Simulation summary

According to MGGAC, Na₂InBiBr₆ [R3, no. 146] (remark: doubtful) has a conduction-band effective mass of 1.14 m₀.

According to HSE06 hybrid DFT, Au2HgSiS2Se2 [Fmm2] has a conduction-band effective mass of 0.09 m₀.

According to DFT-LDA, C₄H₁₁NO₂ [P2₁/c, no. 14] (under an applied pressure of 1.5 GPa) has a conduction-band effective mass of 1.17 m₀.

According to DFT (PBEsol), Bi₂InS₄I [C2/m, no. 12] has a conduction-band effective mass of 0.35 m₀.

According to r2SCAN meta-GGA, BaAl₂Ga₂O₇ [P6₃/m, no. 176] (under an applied pressure of 4.5 GPa) has a conduction-band effective mass of 0.39 m₀.

According to HSE06 hybrid DFT, Ag₃TaSSe₃ [R3m, no. 160] (biaxially strained by +2% in the (112̄0) plane) has a conduction-band effective mass of 0.51 m₀.

According to r²SCAN+D3(BJ), C10H8N6 [P21/c] (+3.38% shear strain between [100] and [010]) has a conduction-band effective mass of 4.06 m₀.

At the AK13 level, ordered Mg₀.₈Zn₀.₂S [R3m, no. 160] (uniaxial strain ε = -1.5% along [112̄0]) shows a conduction-band effective mass of 0.45 m₀.

According to DFT (PBEsol), Li2RaGeSe4 [I-42m] (-2.4% uniaxial strain along [100], other dimensions held) has a conduction-band effective mass of 0.38 m₀.

According to DFT-LDA, NaMgBiI₆ [P312, no. 149] (remark: doubtful) has a conduction-band effective mass of 0.79 m₀.

According to r2SCAN meta-GGA, ordered In₀.₅Ga₀.₅AlO₃ [Cm, no. 8] has a conduction-band effective mass of 0.31 m₀.

At the r²SCAN+D3(BJ)-ATM level, C₁₂H₁₆CdN₂O₈ [C2/m, no. 12] (under an applied pressure of 6 GPa) shows a conduction-band effective mass of 1.50 m₀.

At the HSE06 hybrid DFT level, tetragonal strontium hafnate (+1.5% strain along the [110] axis, no transverse cell relaxation) shows a conduction-band effective mass of 0.58 m₀.

According to HSE06 hybrid DFT, lanthanum zirconate pyrochlore (biaxially strained by -1.2% in the (111) plane) has a conduction-band effective mass of 0.87 m₀.

At the r2SCAN meta-GGA level, CdMnSe₂ [Cm, no. 8] (biaxially strained by +0.8% in the (001) plane) shows a conduction-band effective mass of 0.17 m₀.

According to DFT-LDA, Cd5SnS5Se [Cm] has a conduction-band effective mass of 0.35 m₀.